Calculations on a Zn atom (bonded to 4 O at 1.90 to 2.01 Å) (the higher in coupling of 2 such) in a-InGaZnO4 obtained at a quenching rate of 270 K ps⁻¹ (no defects, quench #5) with HSE06 on r²SCAN geometries (remark: such values missed their lab check; a learned potential made the glass) yield a ⁶⁷Zn NMR quadrupolar coupling parameter C_Q of 19.6 MHz.
Calculations on a Zn atom (bonded to 4 O at 1.93 to 2.08 Å) in amorphous In-Zn-O with In:Zn = 1:3 (no defects, quench #3) with r²SCAN with semicore states (remark: such values missed their lab check; a learned potential made the glass) yield a ⁶⁷Zn NMR quadrupolar coupling parameter C_Q of 17.5 MHz.
With HSE06 on r²SCAN geometries, we obtain for a Zn atom (bonded to 4 O; 3.64 Å from the defect) at an O vacancy holding one H (charge -1; as H on metal; the missing O was bonded to 1 In, 1 Ga and 2 Zn; nearest metals Ga at 1.5 Å, Zn at 1.9 Å, Zn at 2.6 Å, In at 2.7 Å and Ga at 3.6 Å) in amorphous InGaZnO_x (In/Ga/Zn molar ratio 1/3/2) (remark: such values missed their lab check; a learned potential made the glass; it may ionize in a larger cell; metals trap two of the electrons, and in HSE06 such forms are almost never as stable as charge +1) a ⁶⁷Zn NMR quadrupolar coupling parameter C_Q of 40.5 MHz.